With GGA-PBE, we obtain for rhombohedral ordered Sc₀.₈In₀.₂N (space group R3̄m, rhombohedral) a formation energy of -1.5 eV per atom.

Calculations on the (010) face of orthorhombic NbTiSi₄ (space group Amm2, orthorhombic) (d_slab = 7.0 Å) with GGA-PBEsol yield a density of states within about 0.2 eV of the Fermi level of 0.513 states/eV per atom.

With PET-OMat-S (machine-learned potential), we obtain for Ag substituting for Zn in C15 ZrZn2 (space group Fd-3m) (1 in 16) a substitution energy of 0.7 eV.

With DFT-LDA, we obtain for the (112̄0) face of rhombohedral TaSiC₂ (space group R3m, rhombohedral) (d_slab = 8.0 Å) (remark: doubtful: it includes the strain energy of another functional's geometry) a surface energy of 2.3 J/m².

With PET-OMAD-S (machine-learned potential), we obtain for triclinic Mg₄Ge₄SN₇ (space group P1, triclinic) (intermediate defect pair) an interaction energy of the pair (negative for attraction) of 0.690 eV.

With GGA-PBE, we obtain for the (110) face of zinc blende gallium antimonide (space group F4̄3m, cubic) (d_slab = 17.6 Å) a surface energy of 0.5 J/m².

Calculations on the (0001) face of hexagonal Ni₃Co (space group P6₃/mmc, hexagonal) (d_slab = 6.0 Å) with DFT-LDA yield a density of states within about 0.2 eV of the Fermi level of 1.538 states/eV per atom, a spin polarisation near the Fermi level of -73.54 % and a largest spin moment on one atom of 1.750 μB.

Calculations on a (11-20) film of ordered Ga₀.₆Al₀.₄Sb (~9 Å thick ({110} of the parent cubic lattice)) with PW91 yield a theoretical smallest direct gap of 1.071 eV.

Calculations on orthorhombic ordered Si₀.₂₅Ge₀.₇₅O₂ (space group Immm, orthorhombic) with PBE+D3 yield a theoretical band gap of 2.6 eV.

Calculations on the (110) face of CsCl-type FeAl (d_slab = 10.1 Å) with GGA-PBE yield a density of states within about 0.2 eV of the Fermi level of 0.992 states/eV per atom, a spin polarisation near the Fermi level of -56.03 % and a largest spin moment on one atom of 1.925 μB.

Calculations on the (311) surface of AuGe2 (space group Fm-3m) (9.3 Å film) with MS2 (remark: doubtful: it includes the strain energy of another functional's geometry) yield a surface energy of 0.8 J/m².

Calculations on the (100) face of monoclinic B₃Al₂As₅ (space group C2, monoclinic) (d_slab = 16.5 Å) with GGA-PBEsol yield an ionization potential of 4.6 eV.

With GGA-PBE, we obtain for the Cl(Se) defect (site 2 of 5) in monoclinic ordered HfSnS₁.₅Se₂.₅ (space group Pm, monoclinic) (sublattice concentration 1/10) (remark: doubtful: it includes the strain energy of another functional's geometry) a substitution energy of -1.2 eV.

Calculations on the (100) face of orthorhombic Cd₃SSeTe (space group Imm2, orthorhombic) (d_slab = 8.9 Å) with revTPSS yield an electron affinity of 4.2 eV.

Calculations on the (100) surface of HfNi2Si2 (space group I4/mmm) (3.7 Å film) with GGA-PBEsol yield a surface energy of 2.3 J/m².

With r²SCAN, we obtain for the (001) surface of Li4RhH4 (space group I4/m) (6.0 Å film) a work function of 3.1 eV.

With GGA-PBE, we obtain for the (112̄0) face of rhombohedral PdNi (space group R3̄m, rhombohedral) (d_slab = 5.4 Å) a net magnetic moment of 0.6 μB per atom.

Calculations on the (112̄0) face of rhombohedral PtFeSi₄ (space group R3̄m, rhombohedral) (d_slab = 7.6 Å) with DFT-LDA (remark: doubtful) yield a density of states within about 0.2 eV of the Fermi level of 0.514 states/eV per atom.

With PBE+D4, we obtain for the (311) face of cubic strontium hydride (space group Fm3̄m, cubic) (d_slab = 10.6 Å) a surface energy of 0.9 J/m².

With SevenNet-0 (machine-learned potential), we obtain for the (001) face of orthorhombic Ta₂HfSi₆ (space group C222, orthorhombic) (d_slab = 6.6 Å) a surface energy of 1.7 J/m².

Calculations on the (100) face of orthorhombic SnAg₃ (d_slab = 9.6 Å) with WC yield a density of states within about 0.2 eV of the Fermi level of 0.268 states/eV per atom.

Calculations on the (101̄0) face of anti-CdI2-type dititanium oxide (d_slab = 12.9 Å) with GGA-PBE yield a surface energy of 2.6 J/m².

With r²SCAN, we obtain for the (001) face of NaCl-type yttrium monoselenide (d_slab = 17.1 Å) a density of states within about 0.2 eV of the Fermi level of 0.442 states/eV per atom.

Calculations on a sheet of monoclinic ordered GaSe₀.₂₅S₀.₇₅ (space group Cm, monoclinic) (thickness 1 layer) with PBEsol+D3(BJ) yield a mean electron effective mass of 0.21 electron masses.